trigonal NiRh2F9 in P321, no. 150 by DFT (r2SCAN) -> ΔEf -1.84 eV atom⁻¹